Task: estimate the DFT-PBEsol result for Mg substituting for V in VIr3 [Pm-3m] (1 in 8).
Answer: energy of substitution 0.92 eV

Task: estimate the BEEF-vdW result for the V(Co)[0] defect in tetragonal Zr2CoNi9 [P4/mmm, no. 123] (48-atom cell, μi = μi(pure element)) (remark: doubtful: it includes the strain energy of another functional's geometry).
Answer: defect formation energy 0.70 eV

Task: estimate the vdW-DF2 result for a rhombohedral MnPdS2(11-20) slab [R-3m, no. 166] (6.2 Å thick film).
Answer: DOS near EF (about ±0.2 eV) 0.440 states/eV per atom, spin polarisation in the vicinity of the Fermi level 21.86 % and largest atomic spin magnetic moment 3.616 μ_B

Q: What does PBEsol+DMFT give for the Sr(K) defect in cubic K2ScRuO6 [Fm-3m, no. 225] (1-in-8 replacement)?
A: The maximum long-time d-shell magnetic moment in the paramagnetic phase is 0.493 μ_B and the maximum equal-time d-shell moment is 1.763 μ_B.